DFT results

PBEsol on HSE06 geometries predicts that the Zn_Al–Ge_Al complex in alpha-Al2O3 (charge +1, spin 1/2, about C1 symmetry, nucleus: O with 3 Al at 1.86 to 1.95 Å and 1 Zn at 1.92 Å, 3.93 Å from the atom with the most spin) has an isotropic ¹⁷O hyperfine coupling a of -14.3 MHz, an axial ¹⁷O hyperfine coupling b (A∥ = a + 2b) of -23.9 MHz, a quadrupole coupling eQVzz/h of ¹⁷O of -3.70 MHz and a net spin on the atom (in its Voronoi cell) of 0.146 electrons.
HSE06 hybrid DFT predicts that the N_O–F_O complex in zircon-type ZrSiO4 (charge -1, spin 1/2, about Cs symmetry, nucleus: O with 1 Si at 1.63 Å and 2 Zr at 2.18 to 2.32 Å, 2.32 Å from the atom with the most spin) (remark: this charge is never the stable one) has an isotropic ¹⁷O hyperfine coupling a of 1.52 MHz, an axial ¹⁷O hyperfine coupling b (A∥ = a + 2b) of -0.77 MHz, a quadrupole coupling eQVzz/h of ¹⁷O of -3.33 MHz, a field-gradient asymmetry η of 0.75, a net spin on the atom (in its Voronoi cell) of 0.011 electrons and a net p spin on the atom (in its PAW sphere) of -0.001 electrons.
PBEsol on HSE06 geometries predicts that Ca_Hf in monoclinic HfO2 (charge -1, spin 1/2, about C1 symmetry, nucleus: O with 2 Hf at 2.09 to 2.20 Å and 1 Ca at 2.28 Å, with the most spin) (remark: this charge is never the stable one) has an isotropic ¹⁷O hyperfine coupling a of -18.4 MHz, an axial ¹⁷O hyperfine coupling b (A∥ = a + 2b) of -78.4 MHz, a quadrupole coupling eQVzz/h of ¹⁷O of -8.93 MHz and a net spin on the atom (in its Voronoi cell) of 0.540 electrons.
r2SCAN on HSE06 geometries gives the Si_Hf–N_O complex in HfZrO4 (Pc) (polar orthorhombic phase, Hf and Zr in alternate (001) planes, charge 0, spin 1/2, on the O site with 2 Hf and 1 Zr at a mean 2.11 Å, about C1 symmetry, nucleus: O with 2 Zr at 2.01 to 2.15 Å and 1 Hf at 2.17 Å, 2.91 Å from the atom with the most spin) (remark: this charge is never the stable one; in a test radical the isotropic part was over 25% off the all-electron value) an isotropic ¹⁷O hyperfine coupling a of -6.81 MHz and an axial ¹⁷O hyperfine coupling b (A∥ = a + 2b) of -2.94 MHz.
DD-PBE0 on HSE06 geometries gives N on O's site next to N on O's site in bixbyite In2O3 (Ia-3) (charge +2, spin 1, about C2 symmetry, nucleus: O with 4 In at 2.10 to 2.28 Å, 3.25 Å from the atom with the most spin, mean of 2 alike) an isotropic ¹⁷O hyperfine coupling a of -4.55 MHz, an axial ¹⁷O hyperfine coupling b (A∥ = a + 2b) of -1.27 MHz, a quadrupole coupling eQVzz/h of ¹⁷O of -1.62 MHz and a net spin on the atom (in its Voronoi cell) of 0.014 electrons.
HSE06 hybrid DFT gives the O_C–O_C complex in cubic diamond (C) (charge +1, spin 1/2, about Cs symmetry, nucleus: O with 3 C at 1.50 to 1.53 Å, part of the defect, 2.99 Å from the atom with the most spin) an isotropic ¹⁷O hyperfine coupling a of -13.0 MHz, an axial ¹⁷O hyperfine coupling b (A∥ = a + 2b) of -0.45 MHz, a quadrupole coupling eQVzz/h of ¹⁷O of 15.7 MHz, a field-gradient asymmetry η of 0.00, a net spin on the atom (in its Voronoi cell) of 0.002 electrons and a net s spin on the atom (in its PAW sphere) of 0.001 electrons.
r2SCAN on HSE06 geometries predicts that Re_Mg in MgO (Fm-3m) (charge +1, spin 1, about D4h symmetry, nucleus: O with 1 Re at 2.06 Å and 5 Mg at 2.14 to 2.17 Å, 2.06 Å from the atom with the most spin, mean of 2 alike) (remark: in a test radical the isotropic part was over 25% off the all-electron value) has an isotropic ¹⁷O hyperfine coupling a of -8.80 MHz and an axial ¹⁷O hyperfine coupling b (A∥ = a + 2b) of 4.56 MHz.
PBEsol on HSE06 geometries predicts that the In_Zn–Cu_Zn complex in wurtzite ZnO (P63mc) (charge +1, spin 1/2, about C1 symmetry, nucleus: O with 1 Cu at 1.91 Å and 3 Zn at 1.96 to 1.99 Å, 1.91 Å from the atom with the most spin) has an isotropic ¹⁷O hyperfine coupling a of -8.60 MHz, an axial ¹⁷O hyperfine coupling b (A∥ = a + 2b) of -13.9 MHz, a quadrupole coupling eQVzz/h of ¹⁷O of -1.44 MHz and a net spin on the atom (in its Voronoi cell) of 0.084 electrons.
DD-PBE0 on HSE06 geometries predicts that the Zr_Y–Zr_Y complex in cubic Y2O3 (Ia-3) (charge -1, spin 1/2, on the Y site with 6 O at a mean 2.28 Å and the Y site with 6 O at a mean 2.28 Å, about C1 symmetry, nucleus: O with 4 Y at 2.23 to 2.31 Å, 4.07 Å from the atom with the most spin) has an isotropic ¹⁷O hyperfine coupling a of -8.51 MHz, an axial ¹⁷O hyperfine coupling b (A∥ = a + 2b) of -2.08 MHz, a quadrupole coupling eQVzz/h of ¹⁷O of -0.83 MHz and a net spin on the atom (in its Voronoi cell) of 0.038 electrons.
DD-PBE0 on HSE06 geometries gives the Li_i–Ga_Si complex in alpha-quartz SiO2 (P3221) (charge +1, spin 1/2, about C1 symmetry, nucleus: O with 1 Si at 1.61 Å, 1 Ga at 1.81 Å and 1 Li at 1.94 Å, 3.02 Å from the atom with the most spin) (remark: HSE06, which gave the structure, may spread the hole too far) an isotropic ¹⁷O hyperfine coupling a of -1.78 MHz, an axial ¹⁷O hyperfine coupling b (A∥ = a + 2b) of -2.71 MHz, a quadrupole coupling eQVzz/h of ¹⁷O of -5.21 MHz and a net spin on the atom (in its Voronoi cell) of 0.013 electrons.
r2SCAN on HSE06 geometries predicts that Ga_Zr in monoclinic ZrO2 (charge 0, spin 1/2, about C1 symmetry, nucleus: O with 3 Zr at 2.05 to 2.20 Å, 2.73 Å from the atom with the most spin) (remark: a lower, rearranged state exists; in a test radical the isotropic part was over 25% off the all-electron value) has an isotropic ¹⁷O hyperfine coupling a of -13.3 MHz and an axial ¹⁷O hyperfine coupling b (A∥ = a + 2b) of -10.9 MHz.
PBEsol on HSE06 geometries gives the S_O–Be_Ga complex in β-Ga2O3 (C2/m) (charge 0, spin 1/2, on the Ga site with 4 O at a mean 1.84 Å and the O site with 3 Ga at a mean 1.91 Å, about Cs symmetry, nucleus: O with 1 Be at 1.61 Å and 2 Ga at 1.84 to 1.93 Å, 2.81 Å from the atom with the most spin, mean of 2 alike) (remark: this charge is never the stable one) an isotropic ¹⁷O hyperfine coupling a of -7.73 MHz, an axial ¹⁷O hyperfine coupling b (A∥ = a + 2b) of -11.4 MHz, a quadrupole coupling eQVzz/h of ¹⁷O of 4.80 MHz and a net spin on the atom (in its Voronoi cell) of 0.071 electrons.
HSE06 hybrid DFT gives the H_i–O_N complex in hexagonal BN (at the measured lattice, charge +1, spin 1/2, about Cs symmetry, nucleus: O with 3 B at 1.47 to 1.55 Å, part of the defect, 2.21 Å from the atom with the most spin) an isotropic ¹⁷O hyperfine coupling a of -30.4 MHz, an axial ¹⁷O hyperfine coupling b (A∥ = a + 2b) of -6.89 MHz, a quadrupole coupling eQVzz/h of ¹⁷O of 5.60 MHz, a field-gradient asymmetry η of 0.18, a net spin on the atom (in its Voronoi cell) of 0.038 electrons and a net s spin on the atom (in its PAW sphere) of 0.003 electrons.
PBEsol on HSE06 geometries gives Fe on Ge's site in rutile GeO2 (P42/mnm) (charge +1, spin 3/2, about D2h symmetry, nucleus: O with 3 Ge at 1.87 to 1.94 Å, 4.3 Å from the atom with the most spin, mean of 2 alike) (remark: not a gapped ground state in this method) an isotropic ¹⁷O hyperfine coupling a of 0.14 MHz, an axial ¹⁷O hyperfine coupling b (A∥ = a + 2b) of 0.41 MHz, a quadrupole coupling eQVzz/h of ¹⁷O of 7.91 MHz and a net spin on the atom (in its Voronoi cell) of 0.001 electrons.
r2SCAN on HSE06 geometries gives Ni_Ti in anatase TiO2 (charge +1, spin 1/2, about Cs symmetry, nucleus: O with 1 Ni at 1.84 Å and 2 Ti at 2.17 to 2.39 Å, with the most spin) (remark: a lower, rearranged state exists; in a test radical the isotropic part was over 25% off the all-electron value) an isotropic ¹⁷O hyperfine coupling a of -108 MHz and an axial ¹⁷O hyperfine coupling b (A∥ = a + 2b) of -126 MHz.
PBEsol on HSE06 geometries gives Al on Si's site next to Ti on Hf's site in HfSiO4 (I41/amd) (charge 0, spin 1/2, about Cs symmetry, nucleus: O with 1 Si at 1.63 Å and 2 Hf at 2.11 to 2.29 Å, 2.85 Å from the atom with the most spin, mean of 2 alike) an isotropic ¹⁷O hyperfine coupling a of -1.61 MHz, an axial ¹⁷O hyperfine coupling b (A∥ = a + 2b) of -5.05 MHz and a net spin on the atom (in its Voronoi cell) of 0.031 electrons.
DD-PBE0 on HSE06 geometries predicts that Mn on Si's site in Si2N2O (Cmc21) (charge +1, spin 1, about C1 symmetry, nucleus: O with 1 Si at 1.66 Å and 1 Mn at 1.68 Å, 1.68 Å from the atom with the most spin) has an isotropic ¹⁷O hyperfine coupling a of -1.06 MHz, an axial ¹⁷O hyperfine coupling b (A∥ = a + 2b) of 4.57 MHz, a quadrupole coupling eQVzz/h of ¹⁷O of -5.02 MHz and a net spin on the atom (in its Voronoi cell) of 0.005 electrons.
PBEsol on HSE06 geometries gives Ni_Ti in tetragonal SrTiO3 (I4/mcm) (charge -1, spin 1/2, about C1 symmetry, nucleus: O with 1 Ti at 1.91 Å, 1 Ni at 1.94 Å and 4 Sr at 2.66 to 2.79 Å, 1.94 Å from the atom with the most spin) (remark: some of the distortion may be the host's own) an isotropic ¹⁷O hyperfine coupling a of -14.1 MHz, an axial ¹⁷O hyperfine coupling b (A∥ = a + 2b) of -1.97 MHz, a quadrupole coupling eQVzz/h of ¹⁷O of -4.60 MHz and a net spin on the atom (in its Voronoi cell) of 0.007 electrons.